DFT results

| Formula | Symmetry | System | Functional | Remark | Formation enthalpy [eV] |
|---|---|---|---|---|---|
| Hg2STe | P63mc | neutral S monovacancy, supercell size: 32 atoms, reference: pure elements | r2SCAN | doubtful | 1.02 |